First-principles data

Mg2NbPd3Sb3 in Cc by DFT-r2SCAN => energy above hull 0.0 meV/atom, cohesive energy 3.91 eV/atom, density 7.42 g/cm³, formation energy with spin-orbit coupling -0.597 eV/atom
PbMgCdF6 in P-31c by DFT-r2SCAN => mean electron mass 0.69 electron masses
Ba$_3$BP$_3$O$_{12}$ in Ibca by DFT-r2SCAN => electron mass (along a) 0.51 m_e, electron mass (along c) 0.52 m_e, electron mass (along b) 0.57 m_e
Am(BF$_4$)$_2$ in C2/m by r²SCAN shifted to the HSE06 gap => refractive index at long wavelengths 1.50, electronic permittivity 2.25, refractive index at 589 nm 1.52, birefringence at long wavelengths 0.001, birefringence at 589 nm 0.004, Abbe number 38
Na$_2$PuF$_6$ in Immm by r²SCAN+U => energy above hull 6 meV/atom, density 5.49 g/cm³
Ca3Zn2Sn7 in P2/m by DFT-r2SCAN => electrons per atom (filled shells, Zn 3d) 10, band centre from the Fermi level (filled shells, Zn 3d) -8.01 eV, electrons per atom (filled shells, Sn 5s) 1.7, band centre from the Fermi level (filled shells, Sn 5s) -7.24 eV, electrons per atom (filled shells, Sn 5p) 3.1, band centre from the Fermi level (filled shells, Sn 5p) -2.89 eV
La3YN4 in P2/c by DFT-r2SCAN => shear modulus 66.3 GPa, Young's modulus 171 GPa, Poisson ratio 0.29, density 6.61 g/cm³, hydrostatic bulk modulus 134 GPa, universal anisotropy index 0.49
BaZnAl in P$\bar{6}$m2 by DFT-r2SCAN => states at the Fermi level 0.70 per eV per atom
AuCrGeSe3 in Cmcm by DFT-r2SCAN => electron mass (along c) 1.4 m_e, electron mass (along b) 1.7 m_e, electron mass (along a) 1.9 m_e
BaCaMgSbAs in Cmc2$_1$ by r²SCAN+rVV10 shifted to the HSE06 gap => calculated onset above band gap 0.72 eV, onset of direct absorption at 10 per μm 2.30 eV, direct absorption at 589 nm 3.9 per μm, efficiency of an ideal solar cell 0.5 μm thick by direct absorption 17.1 %
Mg3Ag4Ga2 in C2/m by DFT-r2SCAN => reflectance (450 nm) 74 %, reflectance (550 nm) 73 %, reflectance (633 nm) 71 %, reflectance (650 nm) 71 %
FePd$_2$Te$_2$ in Ibam by DFT-r2SCAN => site moments (Fe) 2.95 μB, site moments (Te) -0.04 μB